Simulation summary

InSnGaF6 (P3) | r²SCAN+rVV10 | electron band mass: 0.65 m₀
CaPdAs (P6̄m2, hexagonal) | HSE06 | ΔEf: -1.09 eV per atom
C₁₂H₁₂F₁₂ (P1̄, triclinic) | r²SCAN+rVV10 | theoretical energy band gap: 6.88 eV
K₄MgAsP (R3m, rhombohedral) | LDA (remark: doubtful: it includes the strain energy of another functional's geometry) | ΔEf: -0.39 eV per atom
KIBr₂ (R3̄m, rhombohedral) | PBEsol+D3 | ΔEf: -1.39 eV per atom
SnReS4 (C2/m), at 6 GPa | rVV10 | electronic density of states near the Fermi level (within about 0.2 eV): 0.596 states/eV per atom | largest on-site spin moment: 0.000 μ_B
WMo₅N₃ (P3m1, trigonal), +2% isotropic strain within the (0001) plane | r²SCAN+SOC | electronic density of states near the Fermi level (within about 0.2 eV): 0.576 states/eV per atom | strain energy: 16.32 meV per atom | average of the two in-plane principal stresses (tension taken as positive): 10.29 GPa
TiVGe₂ (Pmm2, orthorhombic), -3% isotropic strain within the (100) plane | PET-OMAD-S (machine-learned potential) | strain energy: 7.327 meV per atom | average of the two in-plane principal stresses (tension taken as positive): 0.447 GPa